At the r²SCAN level, SmPd2Ga in Pnma shows a volume of 18.7 Å³/atom.

At the r²SCAN level, Tl2SrCaF6 in P21/c shows a volume of 18.6 Å³/atom.

According to r²SCAN, GdIrGe in Pnma has a volume of 19.0 Å³/atom.

According to r²SCAN, AgIn2SbO6 in R3 has a volume of 13.0 Å³/atom.

At the r²SCAN level, Cr2Ru5Ir in Amm2 shows a volume of 13.5 Å³/atom.

According to r²SCAN, chromium diarsenide in Pnnm has a volume of 17.8 Å³/atom.

According to r²SCAN, Rb2ZnSn in Cmcm has a volume of 39.6 Å³/atom.

At the r²SCAN+rVV10 level, Y6SnGe2Se3 in C2/m shows a volume of 25.6 Å³/atom.